reaction Ru(C6H6)(chd)* → Ru(cyclo[CH2CHCHCHCHCH])(C6H6)* + H* on Ru(0001) precovered with 7.5 CO per nm², 1.59 nm² cell, chd: 1,3-cyclohexadiene by harmonic transition-state theory on r²SCAN+rVV10//rev-vdW-DF2 (remark: the same calculation in rev-vdW-DF2 missed its lab check on clean surfaces' barriers; any barrier to entering the layer is left out; may be too fast, as any rise to the separated fragments isn't counted) -> log₁₀ of the reaction probability per gas-surface collision at 300 °C, without blocking by the layer 0.0
gas-phase reaction B(CH<sub>3</sub>)<sub>3</sub> + CH<sub>3</sub>OH → B(CH<sub>3</sub>)<sub>2</sub>(OCH<sub>3</sub>) + CH<sub>4</sub> by transition-state theory with Eckart tunneling on ωB97M-V//ωB97X-D3(BJ) (remark: this method missed its lab check on rates) -> common logarithm of the limiting high-pressure reaction probability per collision at 100 °C -16.6, common logarithm of the limiting high-pressure reaction probability per collision at 200 °C -14.3, common logarithm of the limiting high-pressure reaction probability per collision at 300 °C -12.8, common logarithm of the limiting high-pressure reaction probability per collision at 400 °C -11.6
α-cristobalite SiO2(101) with 4.9 single silanols per nm², band of the C-H stretch of CH3 bonded to N (mixed with the symmetric C-H stretch of CH3 bonded to N; the lower in wavenumber of 2 such; one mode per cell) at the reacting site after the step Zr-O-H* + Hf(NMe2)4 → Zr-O-Hf(NMe2)3* + HNMe2 (earlier: ZrCl4 binds at O-H and loses Cl as HCl, then H2O replaces the grafted group's Cl with OH, releasing HCl (three times)), 1.6 nm² cell by rev-vdW-DF2 (remark: not checked against measurements; the product may have lower forms) -> per-cell infrared absorption intensity for light polarized normal to the surface 1.6 km/mol
OSG (SiCOH) with one methyl group per Si atom (modeled as Si<sub>22</sub>C<sub>22</sub>O<sub>33</sub>H<sub>66</sub>), one Cl2 molecule, at one cell's bottleneck, centred 1.33 Å from the nearest atom of the undisturbed glass, closest contact Cl to H 2.53 Å by r²SCAN+rVV10 (remark: not checked against measurements; the glass is a bond-switching model; for the intact gas, which may also react with the glass; a lower path may be missing) -> energy barrier for permeation from the gas phase to the highest saddle point on the most favourable path through the glass 0.47 eV, migration energy E<sub>m</sub> (deepest site to the peak of the lowest-barrier path across the glass) 0.91 eV, ΔZPE (permeation barrier) 0.03 eV
dangling bond of Ge3≡Ge• type near the Ge(001)/GeO<sub>2</sub> interface, 1.5 Å into the Ge from interface 2, total charge 0, reaction: Ge• + H2O → Ge-OH + H by r²SCAN+rVV10 (remark: one path at one site in one model; more than one step, with one saddle converged; not checked against measurements) -> forward activation energy 1.63 eV
hydroxylated (001) face of anatase-phase TiO<sub>2</sub> bearing 4.7 terminal OH groups per square nanometer, adsorbed product of the step (O)2Ti(OiPr)2* + H2O → (O)2Ti(OH)(OiPr)* + iPrOH (earlier: Ti(OiPr)4 binds at O-H and loses OiPr as iPrOH, then the grafted group loses OiPr as iPrOH to another O-H), coverage 0.78 per nm² by r²SCAN on r²SCAN+rVV10 geometries (remark: the real surface's full reconstruction is left out; the product may have lower forms) -> vacuum-level shift upon adsorption (vs. the adsorbate-free surface) -0.29 eV
gallium nitride (space group P6<sub>3</sub>mc, hexagonal), interstitial H atom at an edge-type threading dislocation (a-type), Burgers vector 1/3⟨11-20⟩, line along [0001], glide plane (1-100), core structure: 8 ring, one defect per 10.4 Å of line by r²SCAN (remark: not checked against measurements) -> core-site defect level (+1/0) above bulk E<sub>v</sub> 1.43 eV, core-site defect level (0/-1) above bulk E<sub>v</sub> 1.63 eV, +1/-1 charge-state transition energy in the bulk crystal, away from the dislocation, referenced to the bulk valence band edge 2.22 eV
bare wurtzite ZnO(10-10), reaction NH3 → NH2* + H* (dissociative adsorption), 1.34 nm² cell by r²SCAN+rVV10 (remark: charges from the smooth valence density) -> combined Bader charge of the gas-phase-derived atoms at the saddle point 0.10 e, combined Bader charge of the gas-phase-derived atoms in the adsorbed product state 0.14 e
Cd–Te oxidation by H<sub>2</sub>O<sub>2</sub>(aq) in CdTe modeled as the Cd(OH)(H<sub>2</sub>O)<sub>2</sub>-TeH cluster, 3 further explicit waters, etchant at 1 mol/L, multistep oxidation by LC-ωPBE-D3(BJ)/SMD//B3LYP-D4 (remark: this method missed its lab check; the change with temperature is unreliable; B3LYP-D4 and ωB97M-V disagree, so the saddle may be misplaced; the metal has fewer neighbors than in many solids, so may react far more easily than its film; the metal may hold too few waters; ωB97M-V's barriers on metals are below measured ones) -> common logarithm of the transition-state theory (TST) rate per bond per second in 1 molar etchant at 80 °C -5.8
bare amorphous Al2O3, one impact of a neutral 25 eV Ar atom, incident along the normal, aimed at a point 0.1 Å from the highest atom, which is O, on a line that passes 0.10 Å from O at the top and 1.49 Å from Al 0.5 Å below the top, slab at 0 K, depths below the host's highest atom, negative above it by r²SCAN molecular dynamics (remark: the total energy wasn't well conserved; one trajectory, not a mean; a learned potential made the glass) -> substrate kinetic energy E<sub>k</sub> at 1.2 fs 0.00 eV, substrate kinetic energy E<sub>k</sub> at 7.1 fs 0.00 eV, substrate kinetic energy E<sub>k</sub> at 13.1 fs 0.08 eV, substrate kinetic energy E<sub>k</sub> at 19.8 fs 3.30 eV, substrate kinetic energy E<sub>k</sub> at 21.4 fs 5.51 eV, substrate kinetic energy E<sub>k</sub> at 31.9 fs 14.17 eV
clean Si(001)-2×1, strained by +3.0% in its plane, neutral Ga atom on Si's site, 2.51 nm² cell by RPBE//r²SCAN+rVV10 (remark: r2SCAN+rVV10 missed its lab check; a bare dimer is flat rather than buckled in some state; a structure isn't fully relaxed; its electronic state is in doubt; on this stretched face a flat dimer may be lower; the reference has a trapped carrier, so it depends on that one's depth) -> segregation energy from the ninth to the second atomic layer, negative if favourable -0.62 eV
(NH<sub>2</sub> + H)/AlN(10-10) at a coverage of one NH<sub>2</sub> on each surface Al and one H on each surface N, reaction N-H* + Ti(OiPr)4 → N-Ti(OiPr)3* + iPrOH (first ligand exchange), 0.93 nm² cell by rev-vdW-DF2//r²SCAN+rVV10 (remark: r2SCAN+rVV10 missed its lab check on barriers; crowded by its periodic images) -> energy barrier relative to the adsorbed reactants 0.77 eV, transition state energy E<sub>TS</sub> referenced to the non-interacting reactants -0.29 eV, E(TS) − E(adsorbed products) 0.09 eV